First-principles data

1. In3SbSe2 (space group P3m1): r2SCAN with spin-orbit coupling E<sub>inv</sub> (r2SCAN, negative for inverted bands) -0.36 eV
2. GaTlAs<sub>2</sub> (space group I-42d): r2SCAN with spin-orbit coupling E<sub>inv</sub> (r2SCAN, negative for inverted bands) -0.54 eV
3. BiCdSrSb (space group I4/mmm): r2SCAN with spin-orbit coupling E<sub>inv</sub> (r2SCAN, negative for inverted bands) -0.06 eV
4. AgBiTe2 (space group R-3m): r2SCAN with spin-orbit coupling E<sub>inv</sub> (r2SCAN, negative for inverted bands) 0.39 eV
5. InAuTe<sub>2</sub> (space group I-42d): r2SCAN with spin-orbit coupling E<sub>inv</sub> (r2SCAN, negative for inverted bands) -0.51 eV
6. K2HgSn (space group Cmcm): r2SCAN with spin-orbit coupling E<sub>inv</sub> (r2SCAN, negative for inverted bands) 0.37 eV
7. actinium phosphide (AcP) (space group Fm-3m): r2SCAN with spin-orbit coupling E<sub>inv</sub> (r2SCAN, negative for inverted bands) 0.27 eV
8. PbGe<sub>2</sub> (space group I4<sub>1</sub>/amd): r2SCAN with spin-orbit coupling E<sub>inv</sub> (r2SCAN, negative for inverted bands) -2.43 eV